DFT results

Calculations on n-type conduction in SnGe(PO4)2 [C2/m, #12] with r2SCAN + spin-orbit coupling yield a Seebeck coefficient S at room temperature and doping concentration 1e+18 cm⁻³ of -446 uV/K, a Seebeck coefficient S at room temperature and doping concentration 1e+19 cm⁻³ of -257 uV/K, a Seebeck coefficient S at room temperature and doping concentration 1e+20 cm⁻³ of -142 uV/K and a Seebeck coefficient S at room temperature and doping concentration 1e+21 cm⁻³ of -99 uV/K.
With r2SCAN + spin-orbit coupling, we obtain for n-type conduction in NaBa4CuO4(CO3)2 [I-42m, #121] a Seebeck coefficient S at T = 900 K and doping concentration 1e+18 cm⁻³ of -677 uV/K, a Seebeck coefficient S at T = 900 K and doping concentration 1e+19 cm⁻³ of -480 uV/K, a Seebeck coefficient S at T = 900 K and doping concentration 1e+20 cm⁻³ of -281 uV/K and a Seebeck coefficient S at T = 900 K and doping concentration 1e+21 cm⁻³ of -87 uV/K.
With r2SCAN+U+rVV10, we obtain for Cs3V2Cl9 [P63/mmc] (remark: without LO-TO splitting) a highest optical phonon frequency at Γ of 364 cm⁻¹.
With HSE06 + spin-orbit coupling, we obtain for valence-band holes in ZrNiGe [Pnma, #62] a peak thermoelectric power factor per relaxation time at room temperature of 5.0 ×10¹⁰ W/(m K² s), a peak thermoelectric power factor per relaxation time at 600 K of 7.6 ×10¹⁰ W/(m K² s) and a peak thermoelectric power factor per relaxation time at 900 K of 4.4 ×10¹⁰ W/(m K² s).
With PBEsol + spin-orbit coupling, we obtain for LaPdSb2 [P4/nmm, #129] a Tc assuming an effective Coulomb repulsion μ* of 0.10 of 6.9 K and a Tc assuming an effective Coulomb repulsion μ* of 0.16 of 5.2 K.
Measurements on LuCu2Si2 (I4/mmm) find a Debye temperature of 376 K (polycrystal, calorimetric, from low-temperature T^3 term, low-temperature specific heat). With r2SCAN, we obtain for LuCu2Si2 [I4/mmm, #139] a highest lattice vibrational frequency of 486 cm⁻¹, an arithmetic mean of the phonon frequencies of 215 cm⁻¹, an equivalent Debye temperature for the first phonon frequency moment of 413 K, a widest gap in the phonon density of states of 120 cm⁻¹, a ZPVE of 40.0 meV per atom and a constant-volume specific heat capacity at 298 K of 0.312 J/(g K).
With r2SCAN+U, we obtain for YCrWO6 [Pna21] an Y a-axis RMS displacement at 298 K of 0.069 Å, an rms displacement of Y along the b axis at 298 K of 0.059 Å, a root mean square atomic displacement (Y, ∥ c, 298 K) of 0.059 Å, a Cr a-axis RMS displacement at 298 K of 0.054 Å, an rms displacement of Cr along the b axis at 298 K of 0.056 Å and a root mean square atomic displacement (Cr, ∥ c, 298 K) of 0.054 Å.
Calculations on valence-band holes in layered antiperovskite Li7O2Br3 with r2SCAN + spin-orbit coupling yield a Seebeck coefficient S at T = 600 K and doping concentration 1e+18 cm⁻³ of 797 uV/K, a Seebeck coefficient S at T = 600 K and doping concentration 1e+19 cm⁻³ of 599 uV/K, a Seebeck coefficient S at T = 600 K and doping concentration 1e+20 cm⁻³ of 401 uV/K and a Seebeck coefficient S at T = 600 K and doping concentration 1e+21 cm⁻³ of 211 uV/K.
With r2SCAN, we obtain for Ti4As3 [I-43d, #220] a V/N of 16.1 A^3/atom.
With r2SCAN and r2SCAN+rVV10, we obtain for HgAsP [R3m] (remark: signs depend on the cell's orientation) a clamped-ion electro-optic coefficient r33 of -1.40 pm/V, a clamped-ion electro-optic coefficient r51 of -1.03 pm/V, a clamped-ion electro-optic coefficient r22 of 1.23 pm/V and a clamped-ion electro-optic coefficient r13 of -0.74 pm/V.
With r2SCAN + spin-orbit coupling, we obtain for TlAs2O6 [P-31m, #162] an intrinsic Seebeck coefficient at 900 K of -625 uV/K.
With r2SCAN+rVV10, we obtain for LaI3 (lanthanum(III) iodide) [Cmcm, #63] a mean on-site force constant Φii of La of 95 N/m and a mean on-site force constant Φii of I of 55 N/m.
Calculations on Cu2ZnSnTe2Se2 [C2, #5] with HSE06 + spin-orbit coupling yield a Seebeck coefficient along the maximum-conductivity direction at zero doping and T = 300 K of -422 uV/K, a Seebeck coefficient along the maximum-conductivity direction at zero doping and T = 600 K of -221 uV/K, a Seebeck coefficient along the maximum-conductivity direction at zero doping and T = 900 K of -154 uV/K, an intrinsic thermopower along the second most conductive direction at room temperature of -540 uV/K, an intrinsic thermopower along the second most conductive direction at 600 K of -280 uV/K and an intrinsic thermopower along the second most conductive direction at 900 K of -190 uV/K.
With HSE06 + spin-orbit coupling, we obtain for Ba2RhTeO6 [R-3m] a ratio of a-axis electrical conductivity to relaxation time at 900 K without doping of 0.0019 ×10¹⁸ per Ω m s and a relaxation-time-normalized electrical conductivity of the undoped crystal parallel to the c axis at 900 K of 0.00032 ×10¹⁸ per Ω m s.
With HSE06 + spin-orbit coupling, we obtain for Ag3SeO3F3 [R3, #146] an intrinsic Seebeck coefficient at 600 K of -686 uV/K and an intrinsic Seebeck coefficient at 900 K of -477 uV/K.
With r2SCAN+rVV10, we obtain for ZrSeS [P21/m, #11] (at 600 K) an a-axis κph within one 100 nm crystallite of 3.5 W/mK, a grain-interior phonon thermal conductivity parallel to b at 100 nm grain size of 3.8 W/mK and an intragrain lattice thermal conductivity along c for a grain size of 100 nm of 0.71 W/mK.
With HSE06 + spin-orbit coupling, we obtain for n-type conduction in Cs2SrV4O12 [P4/mmm, #123] a Seebeck coefficient S at room temperature and doping concentration 1e+18 cm⁻³ of -596 uV/K, a Seebeck coefficient S at room temperature and doping concentration 1e+19 cm⁻³ of -399 uV/K, a Seebeck coefficient S at room temperature and doping concentration 1e+20 cm⁻³ of -215 uV/K and a Seebeck coefficient S at room temperature and doping concentration 1e+21 cm⁻³ of -86 uV/K.
With r2SCAN, we obtain for BaPdO3 [P63mc] (remark: signs depend on the cell's orientation) an e15 component of the piezoelectric stress tensor of 0.27 C m⁻², an e31 component of the piezoelectric stress tensor of 1.00 C m⁻² and an e33 component of the piezoelectric stress tensor of 1.98 C m⁻².
Calculations on KAgTe [P63/mmc, #194] with r2SCAN+rVV10 yield a root-mean-square displacement of K along one axis at 0 K of 0.065 Å, a root-mean-square displacement of Ag along one axis at 0 K of 0.050 Å and a root-mean-square displacement of Te along one axis at 0 K of 0.044 Å.
Calculations on KScS2 [R-3m, #166] with r2SCAN yield a Sc–S nearest-neighbor distance of 2.62 Å and a K–S nearest-neighbor distance of 3.14 Å.
With r2SCAN+U, we obtain for Ti4O7 (tetratitanium heptaoxide) [P1, #1] an average phonon frequency of the Ti atoms of 289 cm⁻¹ and an average phonon frequency of the O atoms of 428 cm⁻¹.
With r2SCAN, we obtain for ordered Ba0.25Sr0.75F2 [Pm-3m, #221] a root-mean-square displacement of Ba along one axis at 298 K of 0.084 Å, a root-mean-square displacement of Sr along one axis at 298 K of 0.085 Å and a root-mean-square displacement of F along one axis at 298 K of 0.104 Å.
With r2SCAN+U, we obtain for columbite-type nickel(II) niobate an average phonon frequency of the Ni atoms of 214 cm⁻¹, an average phonon frequency of the Nb atoms of 251 cm⁻¹ and an average phonon frequency of the O atoms of 451 cm⁻¹.
Calculations on SmAlO3 (samarium monoaluminate) [Pnma, #62] (at 300 K) with r2SCAN yield a frequency at which the normalised accumulated lattice thermal conductivity for 100 nm crystallites reaches 50% of 100 cm⁻¹ and a frequency at which the normalised accumulated lattice thermal conductivity for 100 nm crystallites reaches 90% of 498 cm⁻¹.